Simulation summary

non-crystalline Ge0.36Te0.31Se0.17Sb0.16; r2SCAN+rVV10 (remark: a learned potential made the glass; its conductivities tend to be high); minimum thermal conductivity κ_min at 300 K from the Cahill model: 0.30 W/mK; κ_min (Cahill-Pohl, high-T limit): 0.30 W/mK; longitudinal speed of sound: 2.51 km s⁻¹; S-wave velocity: 1.37 km s⁻¹
amorphous Si77Y23 oxynitride with 47% N; r2SCAN+rVV10 (remark: a learned potential made the glass); minimum thermal conductivity κ_min at 300 K from the Cahill model: 1.3 W/mK; κ_min (Cahill-Pohl, high-T limit): 1.6 W/mK; longitudinal speed of sound: 7.18 km s⁻¹; S-wave velocity: 4.01 km s⁻¹